Calculations on the (10-11) surface plane of Ag4Se5Sn2 (space group R-3m) (t_film = 3.6 Å) with PET-MAD-S 1.6 (machine-learned potential) yield a surface energy of 0.29 J/m².

Calculations on the (110) surface of Ta4NbW (space group P4/mmm) (4.6 Å film) with r2SCAN+SOC yield a surface energy of 2.67 J/m².

Calculations on the (11-20) surface plane of Ca2MgO3 (space group P-3m1) (t_film = 6.5 Å) with GGA-PBEsol yield a surface energy of 1.50 J/m².

Calculations on the (110) surface plane of MoPdTa2 (space group P4/mmm) (t_film = 11.4 Å) with GGA-PBEsol yield a surface energy of 2.43 J/m².

Calculations on the (110) surface plane of GaIr2Ni5 (space group Fmmm) (t_film = 4.2 Å) with SevenNet-l3i5 (machine-learned potential) yield a surface energy of 1.91 J/m².

Calculations on the (001) surface plane of ordered In0.5GaAl0.5S3 (space group C2/c) (t_film = 12.4 Å) with r2SCAN+SOC yield a surface energy of 0.49 J/m².

Calculations on the (010) surface of ZnSnAsSb (space group Cc) (12.9 Å film) with LDA (remark: doubtful: it includes the strain energy of another functional's geometry) yield a surface energy of 0.70 J/m².

Calculations on the (110) surface plane of Nb5W3 (space group P4/mmm) (t_film = 11.4 Å) with rev-vdW-DF2 (remark: doubtful: it includes the strain energy of another functional's geometry) yield a surface energy of 2.81 J/m².

With GGA-PBEsol, we obtain for the (100) surface plane of Au3Zr (space group Pmmn) (t_film = 4.8 Å) a surface energy of 1.28 J/m².

Calculations on the (001) surface plane of Ga5Rh2 (space group C2/c) (t_film = 7.1 Å) with PET-OMAD-S (machine-learned potential) yield a surface energy of 0.93 J/m².

With GGA-PBEsol, we obtain for the (010) surface plane of Ir5Pt (space group Cmmm) (t_film = 11.6 Å) a surface energy of 3.51 J/m².

With vdW-DF-C09, we obtain for the (101) surface of Sc3PdAg2 (space group P4/mmm) (9.5 Å film) (remark: doubtful: it includes the strain energy of another functional's geometry) a surface energy of 1.81 J/m².